Calculated properties

vacuum-separated Hf0.5Zr0.5O2 (100) slab containing 7 cation layers and constructed from the monoclinic structure (space group P21/c), Hf and Zr ordered on alternating planes, unpassivated
functional: LDA on r²SCAN+rVV10 geometries
remark: not checked against measurements
γ_surf (mean of both faces): 2.18 J/m^2
energy with respect to the bulk monoclinic (P21/c) phase: 532.4 meV per cation
size of the vacuum-level shift from one face to the other: 0.19 eV

tetragonal HfO2 in P42/nmc with Sn at 6.25% of the cation sites and uncompensated O vacancies at 3.12% of the O sites, zero stress, one Hf30Sn2O62 special quasirandom structure (SQS)
functional: r²SCAN
remark: not checked against measurements
minimum pseudocubic lattice parameter: 5.071 Å
middle pseudocubic lattice parameter: 5.076 Å
long-axis lattice parameter of the pseudocubic cell: 5.220 Å

polar orthorhombic (Pca2_1) ZrO2, Ge on 6.25% of cation sites, uncompensated O vacancies on 1.56% of O sites, fully relaxed, one Zr30Ge2O63 SQS, uniform shift-across (SA) switching path through Pbcm, O passing through the cation planes
functional: HSE06 on r²SCAN+rVV10 geometries
calculated band gap E_g (at the transition state): 3.88 eV

NH2/NH-terminated β-Si3N4(0001) with 6.0 NH2 nm⁻² and 6.0 NH nm⁻², Hf atom (in C6H23HfN6Ti; bonded to 3 N, and to 4 N of the surface) of the adsorbed product of the step Hf-N-H* + Ti(NMe2)4 → Hf-N-Ti(NMe2)3* + HNMe2 (earlier: HfCl4 binds at N-H and loses Cl as HCl, then NH3 replaces the grafted group's Cl with NH2, releasing HCl (three times)), areal coverage of 0.67 per square nanometer
functional: r²SCAN on r²SCAN+rVV10 geometries
remark: the product may have lower forms
Bader atomic charge q(Hf) in the electronic ground state: 2.48 e
q_Bader(Hf) with the core hole (hole charge included): 2.51 e
increase in the adsorbate's Bader electron population with the core hole (an overestimate of the charge transfer): 0.42